DFT results

bcc wolfram, neutral $\mathrm{W_{i}}$ defect, simulation box of 32 atoms / PBE / DOS near E$_{F}$ (about ±0.4 eV) 0.545 states/eV per atom
NbWS$_{4}$ in P$\bar{6}$m2, hexagonal, $\mathrm{P_{S}}$ defect (next to 3 W), 6.25% P substitution / PBE+D3(BJ) (remark: doubtful) / DOS near E$_{F}$ (about ±0.4 eV) 0.468 states/eV per atom
WSiGe in Pmmn, orthorhombic / r²SCAN / DOS near E$_{F}$ (about ±0.4 eV) 0.180 states/eV per atom
YRu$_{2}$Si$_{2}$ in I4/mmm, tetragonal / PBEsol / DOS near E$_{F}$ (about ±0.4 eV) 0.490 states/eV per atom
B2 cobalt monoaluminide in Pm$\bar{3}$m, cubic, $\mathrm{Zn_{Al}}$ defect, 25% Zn substitution / PW91 / DOS near E$_{F}$ (about ±0.4 eV) 0.484 states/eV per atom
HfTiGe2Si2 in F222, Zr substituting for Ti, 1 in 6 / rev-vdW-DF2 / DOS near E$_{F}$ (about ±0.4 eV) 0.357 states/eV per atom
Ta$_{2}$W$_{3}$Mo$_{2}$ in Fmm2, orthorhombic / PBE / DOS near E$_{F}$ (about ±0.4 eV) 0.520 states/eV per atom
PtPBr in P3m1, S substituting for Br, 1 in 9 / PBE+D3(BJ) / DOS near E$_{F}$ (about ±0.4 eV) 0.245 states/eV per atom
δ′-NbN in P63/mmc, neutral Nb vacancy, 36-atom cell / PBE / DOS near E$_{F}$ (about ±0.4 eV) 0.273 states/eV per atom
Ba$_{3}$HfPb$_{2}$O$_{9}$ in P4/mmm, tetragonal, neutral $\mathrm{V_{O}}$ defect (site 2 of 4), simulation box of 30 atoms / PBE (remark: doubtful) / DOS near E$_{F}$ (about ±0.4 eV) 0.064 states/eV per atom
Nb$_{2}$WMoSe$_{8}$ in Pmm2, orthorhombic, neutral $\mathrm{W_{i}}$ defect, simulation box of 24 atoms / revTPSS / DOS near E$_{F}$ (about ±0.4 eV) 0.401 states/eV per atom
Si3C in P-1, As substituting for C, 1 in 8 / PBE / DOS near E$_{F}$ (about ±0.4 eV) 0.163 states/eV per atom
Ta$_{2}$SiC in P4/mmm, tetragonal / LDA / DOS near E$_{F}$ (about ±0.4 eV) 0.470 states/eV per atom
rock-salt columbium carbide / r²SCAN / DOS near E$_{F}$ (about ±0.4 eV) 0.349 states/eV per atom
HfTaNb$_{2}$N$_{4}$ in P3m1, trigonal, neutral $\mathrm{Ta_{Nb}}$ defect (site 1 of 2), simulation box of 32 atoms / r²SCAN / DOS near E$_{F}$ (about ±0.4 eV) 0.228 states/eV per atom
HfZr$_{2}$S$_{2}$Se$_{2}$Te$_{2}$ in C2, monoclinic / optB88-vdW / DOS near E$_{F}$ (about ±0.4 eV) 0.138 states/eV per atom